Calculated properties

a free-standing (-111) slab of monoclinic (P21/c) ZrO₂ with 10 cation layers (uncovered surfaces) was studied in r2SCAN+rVV10 (remark: not checked against measurements), where its surface stress along the 6.76 Å cell edge (tensile positive) equals 3.67 N/m, its surface stress f_⊥ (perpendicular to the 6.76 Å cell edge, positive for tension) equals 2.20 N/m and its magnitude of the shear component of the surface stress along the 6.76 Å axis equals 0.15 N/m.